DFT results

Calculations on gallium incorporated on the antimony sublattice (4-fold site) in Sr2Ir4InSb3 (C222, no. 21) (1 in 9) with DFT (PBEsol) yield a density of states within about 0.4 eV of the Fermi level of 0.548 states/eV per atom. With rMS-RPBEl, we obtain for a two-dimensional crystal of ordered Hf0.5Ti0.5SSe (Pm, no. 6) (3 layers) an ionization potential of 5.51 eV. Calculations on chlorine incorporated on the sulfur sublattice (next to 3 Cu and 1 Si) in Cu2SiS3 (Cm, no. 8) (1 in 18) with evGW0@r²SCAN yield a calculated widest gap near the Fermi level of 0.875 eV and a calculated gap between filled and empty levels of 0.875 eV. In experiments on undoped Cu2SiS3 (phase not stated), the band gap is 2.56 eV. Calculations on the (010) surface of TlGaO2 (Ima2) (12.0 Å film) with HISS yield a calculated smallest direct gap of 3.445 eV. With GAM, we obtain for the RhCu2In (100) surface (I-4m2, no. 119) (3.9 Å film) a density of states within about 0.2 eV of the Fermi level of 0.484 states/eV per atom. With DFT (LDA), we obtain for a neutral P vacancy (site 3 of 4) in In8P7As (Pmmm) (32-atom cell) a density of states within about 0.4 eV of the Fermi level of 0.407 states/eV per atom. With DFT (PBEsol), we obtain for ZrPt2Si2 (P4/nmm) a volume of 15.9 Å³/atom. Calculations on the neutral silicon vacancy (site 3 of 9) in ordered Sn0.0625Ge0.125Si0.8125 (Cm, no. 8) (32-atom cell) with hybrid DFT (HSE06) yield a calculated gap between filled and empty levels of 0.000 eV. With hybrid DFT (HSE06), we obtain for sulfur incorporated on the oxygen sublattice (site 1 of 3) in BaPbHf2O6 (Imm2, no. 44) (1 in 18) a calculated widest gap near the Fermi level of 4.018 eV and a calculated gap between filled and empty levels of 4.018 eV. Calculations on the ordered Hg0.5Zn0.5S0.75Te0.25 (11-20) surface (P3m1, no. 156) (10.1 Å film) with MACE-MPA-0 (machine-learned potential) yield a surface energy of 0.04 J/m2. Calculations on Pd6InSb (I4/mmm) with optB88-vdW yield a calculated band gap of 0.00 eV. Calculations on silicon incorporated on the arsenic sublattice in CaTaAs2 (R-3m, no. 166) (1 in 14) with r²SCAN-L yield a density of states within about 0.4 eV of the Fermi level of 0.442 states/eV per atom. Calculations on a two-dimensional crystal of ordered InTe0.5Se0.5 (P-3m1, no. 164) (1 layer) with r²SCAN+D3(BJ) (remark: doubtful) yield an electron affinity of 4.03 eV. With hybrid DFT (HSE06), we obtain for the neutral silver vacancy in Ag2CdGeS4 (I-42m, no. 121) (32-atom cell) a calculated widest gap near the Fermi level of 1.824 eV and a calculated gap between filled and empty levels of 0.000 eV. Experimentally, undoped Ag2CdGeS4 (orthorhombic) has a band gap of 2.32 eV. With hybrid DFT (HSE06), we obtain for arsenic incorporated on the tin sublattice (next to 1 Ge and 3 Si) in ordered Si0.5Ge0.1875Sn0.3125 (P1, no. 1) (1 in 10) (remark: doubtful) a substitution energy of 0.65 eV. With DFT (PBEsol), we obtain for Cd4O2SeS (I-4, no. 82) a shear modulus (Hill average) of 15.48 GPa, a Young's modulus (Hill average) of 43.54 GPa, a highest zone-centre vibration of the computed cell of 425.2 cm⁻¹, an energy of mixing from Cd2OS and Cd2OSe in the I-42d structure of 2.716 meV/atom, a Poisson's ratio (Hill average) of 0.406 and a longitudinal speed of sound in a polycrystal of 4.062 km/s. Calculations on indium incorporated on the boron sublattice in NaBTiO4 (I-4, no. 82) (1 in 5) with hybrid DFT (HSE06) (remark: doubtful: it includes the strain energy of another functional's geometry) yield a substitution energy of 3.46 eV. Calculations on the (100) surface of BaAu2InBi (I-4m2) (9.4 Å film) with DFT (r2SCAN) yield a density of states within about 0.2 eV of the Fermi level of 0.455 states/eV per atom. With DFT (r2SCAN), we obtain for zirconium incorporated on the titanium sublattice in Ti2In3 (P4/m, no. 83) (1 in 12) a density of states within about 0.4 eV of the Fermi level of 0.592 states/eV per atom. With hybrid DFT (HSE06), we obtain for the YMnFeSi2 (100) surface (I-4m2, no. 119) (7.7 Å film) (remark: doubtful: it includes the strain energy of another functional's geometry) a surface energy of 1.81 J/m2. With DFT (PBEsol), we obtain for Mg2InBi (Pmmn, no. 59) a lowest optical phonon at the zone centre (negative if imaginary) of 27.53 cm⁻¹. With rVV10, we obtain for the BaMgPt2Al (100) surface (I-4m2, no. 119) (4.3 Å film) a calculated band gap of 0.00 eV. Calculations on a neutral carbon-on-sulfur antisite defect in Sc8C3NS3 (R-3m, no. 166) (30-atom cell, from the pure elements) with DFT (PBEsol) yield a formation energy of 4.07 eV. With hybrid DFT (HSE06), we obtain for the ordered Mg0.2Cd0.4Zn0.4S (010) surface (Cm, no. 8) (7.9 Å film) a mean distance to the nearest neighbour of 2.348 Å, a distance between the film's outermost nuclei of 6.466 Å and a shortest distance between two atoms of 2.263 Å. Calculations on Hf5Co2Au (I4/mcm, no. 140) with SCAN+rVV10 yield a density of states within about 0.4 eV of the Fermi level of 0.873 states/eV per atom. With SevenNet-0 (machine-learned potential), we obtain for the neutral titanium vacancy (6-fold site) in Ti10PdSb5 (C2, no. 5) (32-atom cell, from the pure elements) a formation energy of 1.13 eV. Calculations on a neutral Zr vacancy (17-fold site) in Zr5Pb3O (P63/mcm) (36-atom cell, from the pure elements) with DFT (r2SCAN) yield a formation energy of 1.16 eV. With DFT (PBEsol), we obtain for the K2Sn3Te5 (010) surface (C2/m, no. 12) (9.0 Å film) a surface energy of 0.27 J/m2. With DD-RSH-CAM, we obtain for ordered Mg0.4Cd0.4Zn0.2Te (Cm, no. 8) a calculated widest gap near the Fermi level of 2.243 eV and a calculated gap between filled and empty levels of 2.243 eV. With BEEF-vdW, we obtain for SrCaRhAgN (Pmmm, no. 47) a bulk modulus of 62 GPa. With HSEsol, we obtain for the TaNiGe (001) surface (Pnma, no. 62) (14.2 Å film) a work function of 4.37 eV. With r²SCAN+rVV10, we obtain for gold incorporated on the platinum sublattice in L12 PtNi3 (1 in 8) (remark: doubtful: the cells may be in different spin or electronic states, so their differences needn't come from the stated change) a substitution energy of 0.67 eV.